Computed values

Within r2SCAN's bands fitted to HSE06's (with spin-orbit coupling), TlYTe2 (R-3m) is found to have a band gap of the bands used, in HSE06 with spin-orbit coupling of 0.88 eV.